aqueous complexation reaction [Cu(NH2OH)(H2O)5]2+ + NH2OH = [Cu(NH2OH)2(H2O)4]2+ + H2O, ligand, in any protonation state: hydroxylamine / ωB97M-V/SMD//B3LYP-D4 with 12 explicit outer waters (remark: this method missed its lab check; the method's mean absolute error on like measurements is 1.8 log units) / log10 of the binding constant at 25 °C 3.6 / standard Gibbs energy of reaction at 25 °C -20.7 kJ/mol
reaction Ti(N(CH3)2)* → Ti(CH3NCH2)* + H* on Al-terminated Al3Ti(110) / harmonic transition-state theory on optB88-vdW//rev-vdW-DF2 (remark: the same calculation in rev-vdW-DF2 missed its lab check on barriers; the program warned about an electronic state; the barrier may be too low, as DFT didn't follow the whole path) / log10 of the forward rate constant in s⁻¹ (200 °C) 7.6 / log10 of the forward rate constant in s⁻¹ (300 °C) 8.5 / log10 of the forward rate constant in s⁻¹ (400 °C) 9.1
the reaction CHCHC(CHC)CHC* + O* → CCHC(CHC)CHC* + OH* on Ni(111) / harmonic transition-state theory on optB88-vdW//rev-vdW-DF2 (remark: the same calculation in rev-vdW-DF2 missed its lab check on barriers) / log10 of the forward rate constant in s⁻¹ (200 °C, per site at unit coverages) 0.0 / log10 of the forward rate constant in s⁻¹ (300 °C, per site at unit coverages) 2.4 / log10 of the forward rate constant in s⁻¹ (400 °C, per site at unit coverages) 4.0 / log10 of the backward rate constant in s⁻¹ (300 °C, per site at unit coverages) 3.9
wurtzite Al0.75Sc0.25N with Be on 4.17% of the cation sites and O on 4.17% of the anion sites, fully relaxed, single Al34Sc12Be2N46O2 SQS, single domain / r²SCAN (remark: the same calculation in r2SCAN+rVV10 missed its lab check) / piezoelectric constant d33 14.6 pm/V / piezoelectric constant d31 -5.4 pm/V / piezoelectric constant d15 -2.2 pm/V / piezoelectric constant d33,f of a clamped film (along c) 9.14 pm/V
gas-phase reaction Ge(NH2)4 → Ge(NH2)3 + NH2 / CCSD(T)//PBE0-D3(BJ) (remark: not checked against measurements) / bond dissociation enthalpy at 298 K 375.2 kJ/mol
reaction Rh(C2H4)2(Cp)* + O* → Rh(cyclo[CCHCHCHCH])(C2H4)2* + OH* on Rh(111) precovered with 5.1 O per nm², simulation cell of 1.57 nm² in the surface plane / r2SCAN+rVV10//rev-vdW-DF2 (remark: the same calculation in rev-vdW-DF2 missed its lab check on clean surfaces' barriers; the slab's lower magnetic state isn't used; the clean surface's cell may differ in width) / energy of the transition state less that on the clean surface, both relative to the gas 0.59 eV
NO* adlayer on HfSi(210) (Si termination, b < c < a), simulation cell of 1.07 nm² in the surface plane / RPBE//rev-vdW-DF2 (remark: not checked against measurements; the surface itself rearranges) / mean adsorption energy per adsorbate (negative if bound) (11.2 per nm²) -1.30 eV
CdS (#186), IDB* configuration of the (11-20) inversion domain boundary / r²SCAN (remark: not checked against measurements) / fault energy 122 mJ/m²
zinc-blende SiGe (F-43m), Y on Si's site, an ordered alloy, in its lowest form at each charge / HSE (remark: not checked against measurements) / change in formation energy at a hydrostatic volume change of -1.5% (charge 0) 129 meV / change in formation energy at a hydrostatic volume change of +1.5% (charge 0) -135 meV / change in formation energy at +1% strain under uniaxial stress along [110] in the most favourable orientation (charge 0) -70 meV
adsorbed CH3C5H4 layer on ruthenium (0001), simulation cell of 1.02 nm² in the surface plane / rev-vdW-DF2 (remark: not checked against measurements) / mean formation energy per adsorbate (1.0 per nm², against CH4(g) and H2(g)) 4.00 eV / mean formation energy per adsorbate (2.0 per nm², against CH4(g) and H2(g)) 4.13 eV / mean formation energy per adsorbate (2.9 per nm², against CH4(g) and H2(g)) 4.40 eV / mean formation energy per adsorbate (3.9 per nm², against CH4(g) and H2(g)) 5.10 eV
single Li atom on suspended pristine graphene, 4% biaxial tension applied, TS for passing through the sheet / r2SCAN+rVV10 / distance from the sheet's mid-plane 0.00 Å / Bader charge of Li 0.80 e / shortest Li-C distance 1.61 Å / deformation energy of the sheet 1.70 eV
gas-phase dissociation Re(NMe2)⁺ → Re⁺ + NMe2 / ωB97M-V//ωB97X-D3(BJ) (remark: not checked against measurements; a ground state's spin is unsure) / dissociation energy at 0 K 3.18 eV